DFT results

Q: What does r²SCAN give for hcp Ru (11-24)[1-100] symmetric tilt grain boundary containing Mg (substituting on the most compressed Ru site, one solute atom per 0.65 nm²) (remark: this method missed its lab check)?
A: The segregation energy from a substitutional site in bulk Ru (negative if bound) is -0.23 eV.